Simulation summary

We ran rVV10 on selenium (Se) (#12) (at 4 gigapascals) (remark: without LO-TO splitting) and found that its highest-frequency Γ mode without LO–TO splitting is 336 cm^-1. In experiments on Se (trigonal, P3121) at ambient pressure, the highest zone-centre phonon is 29.5 meV (A1 mode, Raman). When tantalum tin selenide (TaSn3Se8) (#10) is calculated with DFT (LDA) (remark: doubtful: it includes the strain energy of another functional's geometry), the formation energy per atom is -0.42 eV atom⁻¹.